We ran r²SCAN on ordered In0.6Al0.4Sb0.4As0.6 (Imm2) ((010) plane strained biaxially by +3%, remaining dimensions unchanged) and found that its average nearest-neighbour interatomic distance is 2.674 Å, its shortest As–neighbor distance in the first coordination shell is 2.565 Å and its longest center-to-vertex distance in the As coordination polyhedron is 2.711 Å.

When the yttrium gallium nitride YGaN2 (C2/m) (fixed YInN2 cell) is calculated with r²SCAN, the average nearest-neighbour interatomic distance is 2.231 Å and the average nearest-neighbor distance at the 6-coordinate Ga site is 2.346 Å.

We ran HSE06 on Cd2Pb3S3Te2 (R3m) (+3% strain along [1-100], no Poisson relaxation) and found that its average nearest-neighbour interatomic distance is 2.871 Å, its shortest Te–neighbor distance in the first coordination shell is 2.939 Å and its longest center-to-vertex distance in the Te coordination polyhedron is 3.344 Å.

We ran r²SCAN on Ni3Cu7 intermetallic (C2/m) ((010) plane strained biaxially by +3%, remaining dimensions unchanged) and found that its average nearest-neighbour interatomic distance is 2.534 Å, its shortest Ni–neighbor distance in the first coordination shell is 2.524 Å and its longest center-to-vertex distance in the Ni coordination polyhedron is 2.600 Å.

When Mo2IrCo5 (Amm2) (+0.75% shear strain between [010] and [100]) is calculated with r²SCAN, the average nearest-neighbour interatomic distance is 2.510 Å and the shortest Mo–neighbor distance in the first coordination shell is 2.480 Å.

When C4H6N2Se3 (P21/c) (on the lattice of C4H6N2S3) is calculated with HSE06+D3, the average nearest-neighbour interatomic distance is 1.299 Å and the average distance from the Se site to its first coordination shell is 1.871 Å.

When Co2Ga2Se5 (P-3m1) (on the lattice of Mn2Ga2Se5) is calculated with rVV10, the average nearest-neighbour interatomic distance is 2.512 Å and the average nearest-neighbor distance at the 6-coordinate Co site is 2.595 Å.

When MgSc5Ni3Au3 intermetallic (Imm2) (fixed MgSc5Cu3Ni3 cell) is calculated with r²SCAN, the average nearest-neighbour interatomic distance is 2.704 Å and the average nearest-neighbor distance at the 14-coordinate Au site is 2.933 Å.